First-principles data

We ran r2SCAN on HSE06 geometries on a H interstitial defect in hafnium(IV) oxide (Pca21, orthorhombic) (charge 0, spin 1/2, about C1 symmetry, nucleus: O with 1 H at 1.05 Å and 3 Hf at 2.12 to 2.32 Å, 1.05 Å from the atom with the most spin) (remark: this charge is never the stable one; the electron may be partly the host's own; in a test radical the isotropic part was over 25% off the all-electron value) and found that its isotropic ¹⁷O hyperfine coupling a is -116 MHz and its axial ¹⁷O hyperfine coupling b (A∥ = a + 2b) is -16.9 MHz.
We ran r2SCAN on HSE06 geometries on an Ag interstitial defect in α-quartz silicon(IV) oxide (charge +2, spin 1/2, about C2 symmetry, nucleus: O with 2 Si at 1.57 to 1.63 Å, 4.16 Å from the atom with the most spin, mean of 2 alike) (remark: in a test radical the isotropic part was over 25% off the all-electron value) and found that its isotropic ¹⁷O hyperfine coupling a is -1.78 MHz and its axial ¹⁷O hyperfine coupling b (A∥ = a + 2b) is -2.68 MHz.
We ran r2SCAN on HSE06 geometries on a N dopant on an O site complexed with a vacant Al site in α-aluminum(III) oxide (R-3c, rhombohedral) (charge -3, spin 1/2, about C1 symmetry, nucleus: O with 4 Al at 1.84 to 1.99 Å, 2.62 Å from the atom with the most spin) (remark: in a test radical the isotropic part was over 25% off the all-electron value) and found that its isotropic ¹⁷O hyperfine coupling a is -18.2 MHz and its axial ¹⁷O hyperfine coupling b (A∥ = a + 2b) is -7.48 MHz.
When a N dopant on an O site in indium gallium zinc oxide (P2/m, monoclinic) (Ga and Zn ordered in rows, charge 0, spin 1/2, on the O site with 2 Ga and 2 Zn at a mean 2.03 Å, about Cs symmetry, nucleus: O with 1 Zn at 2.00 Å and 3 In at 2.15 to 2.16 Å, 2.93 Å from the atom with the most spin) is calculated with r2SCAN on HSE06 geometries (remark: in a test radical the isotropic part was over 25% off the all-electron value), the isotropic ¹⁷O hyperfine coupling a is -9.56 MHz and the axial ¹⁷O hyperfine coupling b (A∥ = a + 2b) is -4.72 MHz.
When a N interstitial defect in monoclinic zirconium(IV) oxide (P21/c, monoclinic) (charge -2, spin 1/2, about C1 symmetry, nucleus: O with 4 Zr at 2.11 to 2.27 Å, 2.67 Å from the atom with the most spin) is calculated with HSE (remark: this charge is never the stable one), the isotropic ¹⁷O hyperfine coupling a is -10.5 MHz, the axial ¹⁷O hyperfine coupling b (A∥ = a + 2b) is -2.39 MHz, the quadrupole coupling eQVzz/h of ¹⁷O is -0.89 MHz, the field-gradient asymmetry η is 0.46, the net spin on the atom (in its Voronoi cell) is 0.013 electrons and the net s spin on the atom (in its PAW sphere) is 0.001 electrons.
We ran DD-PBE0 on HSE06 geometries on B on Si's site next to a vacancy of O in Si2N2O (Cmc21) (charge 0, spin 1/2, about C1 symmetry, nucleus: O with 2 Si at 1.62 Å, 3.71 Å from the atom with the most spin) and found that its isotropic ¹⁷O hyperfine coupling a is -4.28 MHz, its axial ¹⁷O hyperfine coupling b (A∥ = a + 2b) is -0.36 MHz, its quadrupole coupling eQVzz/h of ¹⁷O is -5.37 MHz and its net spin on the atom (in its Voronoi cell) is 0.003 electrons.
When a Mg dopant on a Hf site in hafnium zirconate (Pc, monoclinic) (polar orthorhombic phase, Hf and Zr in alternate (001) planes, charge -1, spin 1/2, about C1 symmetry, nucleus: O with 2 Zr at 2.05 to 2.14 Å and 1 Hf at 2.14 Å, 2.79 Å from the atom with the most spin) is calculated with DD-PBE0 on HSE06 geometries, the isotropic ¹⁷O hyperfine coupling a is -5.00 MHz, the axial ¹⁷O hyperfine coupling b (A∥ = a + 2b) is -4.21 MHz, the quadrupole coupling eQVzz/h of ¹⁷O is 2.19 MHz and the net spin on the atom (in its Voronoi cell) is 0.022 electrons.